Crystal & Space group & Theory & Enthalpy of formation [eV atom⁻¹] \\
\hline
Y3O3TeCl & R3m, rhombohedral & r2SCAN+rVV10 & -3.3 \\
magnesium gallium oxide MgGa2O2 & Cm, monoclinic & r²SCAN & -1.8 \\
Zn2Ni2O3(O2) & R-3m, rhombohedral & r2SCAN+U & -1.2 \\
CuCd3Os4O13F & Cm, monoclinic & r2SCAN+U & -1.3 \\
BaCr5Fe3 & C2/m & r²SCAN & 0.1 \\
intermetallic LaVMn2 & P4/nmm, tetragonal & r²SCAN & -0.1 \\
zinc titanium nitride Zn3Ti2N4 & I4/mmm, tetragonal & r²SCAN & -0.7 \\
NiSbO(PO4) & C2/c, monoclinic & r2SCAN+U+rVV10 & -1.9 \\